Computed values

- GeSi9 in R3m: r2SCAN+rVV10 calculated Eg^dir 1.789 eV
- HfSn2SiO8 in Pmmm: HSE06@PBE calculated Eg^dir 3.548 eV